Simulation summary

- W2TiReS8 (P3m1), -1% uniaxial strain along [11-20]: PBE+D3(BJ) (remark: doubtful) mean density of states in a window of roughly ±0.4 eV centred on E$_F$ 0.302 states/eV per atom, spin polarisation of the electronic states near the Fermi level 12.00 %, maximum atom-resolved spin moment 0.291 μB